First-principles data

At the HSE06 on r2SCAN geometries level, an In atom (bonded to 5 O at 2.08 to 2.25 Å) in amorphous InGaZnO4 of low density (4.75 g/cm³) (defect-free, quenched sample 7) (remark: such values missed their lab check, which had only other elements; a learned potential made the glass) shows a C_Q(¹¹⁵In) of 229 MHz.
According to r2SCAN+rVV10, a free-standing (100) film of 5 cation layers cut from brookite (Pbca) TiO2 (indexed on a 9.2 × 5.4 × 5.1 Å cell, bare) (remark: this method missed its lab check) has a bulk-referenced out-of-plane strain between cation planes 1 and 2 (labeled from the higher-vacuum-level side) of -0.7 %, a bulk-referenced out-of-plane strain between cation planes 2 and 3 (labeled from the higher-vacuum-level side) of -1.4 %, a bulk-referenced out-of-plane strain between cation planes 3 and 4 (labeled from the higher-vacuum-level side) of 0.0 % and a bulk-referenced out-of-plane strain between cation planes 4 and 5 (labeled from the higher-vacuum-level side) of -3.7 %.
According to ωB97M-V//ωB97X-D3(BJ), the gas-phase dissociation Y(vinyl)Cl2⁻ → Y(vinyl)Cl + Cl⁻ (remark: not checked against measurements) has a dissociation energy (T = 0 K) of 2.82 eV.
At the transition-state theory on r2SCAN+rVV10 with PBEsol's prefactor level, a single Cu adatom at an A-type step on Cu(111) with Co in every other edge site (remark: this method missed its lab check on barriers; the added element's arrangement is assumed) shows a hopping rate per path along the step edge, at its foot, at 25 °C of 4.1e+06 s⁻¹, a hopping rate per path along the step edge, at its foot, at 100 °C of 6.6e+07 s⁻¹, a hopping rate per path along the step edge, at its foot, at 250 °C of 1.5e+09 s⁻¹ and a hopping rate per path along the step edge, at its foot, at 400 °C of 8.9e+09 s⁻¹.
At the rev-vdW-DF2 with HSE06 band edges level, As on N's site in α-Si3N4 (P31c) (on the 6c site with 3 Si neighbours at a mean 1.73 Å, with the pure elements as reservoirs) (remark: not converged with the cell's size; not checked against measurements) shows a formation energy with the Fermi level at midgap of 6.01 eV and a defect charge state q (E$_{F}$ at midgap) of 0.00 e.
According to PBEsol + Boltzmann transport with a constant relaxation time, PdSe (P4$_{2}$/m) (at the r2SCAN equilibrium geometry) (remark: the same calculation in r2SCAN missed its lab check on Hall coefficients for a constant mean free path; its Fermi surface is small, so slight doping could change this greatly; it has a gap, or nearly one, in some functional, so may be no metal) has an ordinary R$_{H}$ at 295 K (H ∥ a, low-field limit, negative if electron-like) of -260 ×10⁻¹⁰ m³/C, an initial slope dρ_H/dB of the ordinary Hall resistivity at 295 K for B ∥ c (negative if electron-like) of -291 ×10⁻¹⁰ m³/C and an orientation-averaged normal Hall coefficient at 295 K (low field, negative for n-type conduction) of -270 ×10⁻¹⁰ m³/C.
According to one-shot HSE06 on r2SCAN+rVV10 orbitals and geometries, a slab model of the tetragonal ZrO$_{2}$ (110) surface (P42/nmc, free-standing, 6 cation layers) (Miller indices referred to a 3.6 × 3.6 × 5.2 Å cell, under -1.5% biaxial strain, clean surfaces) (remark: not checked against measurements) has a parent-crystal energy at the film's strain, referenced to the bulk monoclinic P21/c phase at zero strain of 113.0 meV per cation.
According to rev-vdW-DF2, the Langmuir–Hinshelwood step NH$_{3}$* + Cl* → NH$_{2}$* + HCl* on the Ni-terminated (100) face of δ-Ni$_{2}$Si (lattice parameters b < a < c) (remark: not checked against measurements) has a reaction energy E$_{rxn}$, non-interacting separate adsorbates of 1.23 eV.